Calculated properties

PBEsol on HSE06 geometries gives a nitrogen interstitial neighboring a substitutional titanium impurity at the silicon site in 4H-SiC (4H polytype, charge 0, spin 1/2, on the quasi-cubic site of Si, about Cs symmetry, nucleus: C with 4 Si at 1.85 to 1.90 Å, 3.93 Å from the atom with the most spin, mean of 2 alike) an isotropic ¹³C hyperfine coupling constant of 11.8 MHz, an anisotropic ¹³C HFC A_aniso (A∥ = A_iso + 2A_aniso) of 2.91 MHz and a Voronoi atomic spin population ρ of 0.027 electrons. DD-PBE0 on HSE06 geometries gives Be on C's site next to Mg on C's site in C (Fd-3m) (charge 0, spin 1, about C3v symmetry, nucleus: C with 4 C at 1.53 to 1.54 Å, 2.39 Å from the atom with the most spin, mean of 6 alike) an isotropic ¹³C hyperfine coupling constant of 11.4 MHz, an anisotropic ¹³C HFC A_aniso (A∥ = A_iso + 2A_aniso) of 2.33 MHz and a Voronoi atomic spin population ρ of 0.033 electrons.